First-principles data

CdSiO3 (space group C2/m) (-4.5% biaxial strain in the (100) plane) was studied in DFT-PBE (remark: doubtful), where its mh* (harmonic average over directions) equals 1.967 m₀ and its total energy per atom referenced to zero strain equals 31.17 meV per atom.

orthorhombic Ga3PAsSb (space group #44) was studied in PET-MAD-S 1.6 (machine-learned potential), where its bulk elastic modulus equals 62 GPa.

BiSbSTe2 (space group R3m) (+2.4% biaxial strain in the (0001) plane, other dimensions held) was studied in PBE+D3(BJ), where its mean nearest-neighbour distance equals 2.957 angstrom, its minimum distance from Bi to its nearest neighbors equals 3.053 angstrom and its longest center-to-vertex distance in the Bi coordination polyhedron equals 3.302 angstrom.

Within DFT-PBEsol, cadmium telluride (CdTe) (+4.5% shear, axes [110] and [001]) is found to have a mean nearest-neighbour distance of 2.801 angstrom, a minimum distance from Cd to its nearest neighbors of 2.801 angstrom and a longest center-to-vertex distance in the Cd coordination polyhedron of 2.824 angstrom.